clean (100) surface of TiN, surface Ti atom (bonded to 5 N, and to F of the adsorbate; 0.2 Å above the adsorbate-free surface's top heavy atom) beside the adsorbed product of the step WF6 → WF5* + F*, adsorbate coverage of 0.86 per nm² / r2SCAN+rVV10 (remark: the program warned about the relaxation's electronic state; the product may have lower forms) / shortest bond length Ti-N: 2.10 Å / longest bond length Ti-N: 2.30 Å / bond length Ti-F (to the adsorbate): 1.79 Å